| Formula | Space group | System | Method | Result |
|---|---|---|---|---|
| Mg1 P3 Rh4 Y2 | C222, orthorhombic | Zr(Y), 1 of 6 replaced | r2SCAN meta-GGA | cell parameter a 5.507 Å; length of lattice vector b 5.508 Å; c-axis length 10.71 Å; average distance from the dopant site to its 16 nearest neighbors 3.124 Å; change in average atomic volume -0.850 % |
| CuInSn | P42/mmc | - | DFT (PBEsol) | DOS within ~0.2 eV of E_F 0.345 states/eV per atom |
| B2 C1 S3 Zr6 | P-1, triclinic | Br(S) (site 1 of 2), 1 of 9 replaced | DFT (PBEsol) | substitution energy E_sub 1.7 eV |
| HfRhNiSn | F-43m | neutral Ni-on-Sn antisite, 32-atom cell | rMS-RPBEl | DOS within ~0.4 eV of E_F 0.718 states/eV per atom |